Simulation summary

r2SCAN+rVV10, for its lowest face predicts that the scandium hafnium nitride Sc4HfN4 in R-3m has a surface energy γ of 1.63 J m⁻² and a Φ of 2.47 eV.
r2SCAN+rVV10 gives Hg3SeS2 in Cc a volume of 26.7 Å^3/atom.
r2SCAN+rVV10 gives Cd2Ge2AsP3 in C2 a compression modulus of 73 GPa.
DFT-r2SCAN gives LaPd2GaSi in P4/nmm a calculated energy gap of 0.00 eV.
r2SCAN+rVV10 predicts that Co2Nb4Te13 in C2/m has a compression modulus of 33 GPa.
DFT-r2SCAN predicts that Pt2Sn intermetallic in I4/mmm has a compression modulus of 170 GPa.
DFT-r2SCAN gives the (31-1) surface of Hf2CuSi2 in C2/m a work function of 4.29 eV.
DFT-r2SCAN predicts that the zirconium titanium nitride Zr4TiN5 in C2/m has a formation enthalpy of -1.90 eV/atom.
DFT-r2SCAN predicts that the (0 0 1) surface plane of SrNiSn3 intermetallic in I4mm (nonmagnetic calculation) has a surface energy per unit area of 0.79 J m⁻².
DFT-r2SCAN gives the (11-26) surface of CaTi4(PO4)6 in R-3 a surface energy per unit area of 1.04 J m⁻².
r2SCAN+rVV10 gives Au3SbSe2S2 in C2 a calculated density of 7.89 g/cm³, an energy above the convex hull of competing phases of 179 meV/atom and a cohesive energy (E_coh) of 3.17 eV/atom.
DFT-r2SCAN predicts that Y2MoO3(SeO3)3 in P-1 has a compression modulus of 82 GPa.
r2SCAN+rVV10 gives Zn2TeS in P-4m2 a shear modulus of 29 GPa and a Young's modulus of 75 GPa.
DFT-r2SCAN predicts that the cesium chromium sulfide CsCr5S8 in C2/m has a site magnetic moment (max.) of 2.75 μB, a saturation magnetization of 0.00 T and an energetic preference for ferromagnetism over the lowest-lying alternative ordering of -13 meV per magnetic atom.
DFT-r2SCAN gives K2SiAs2 in Ibam a formation enthalpy of -0.59 eV/atom.
DFT-r2SCAN gives HoGa6 intermetallic in P4/nbm (remark: 4f moments left out) a magnetization M of 0.00 Bohr magnetons per atom.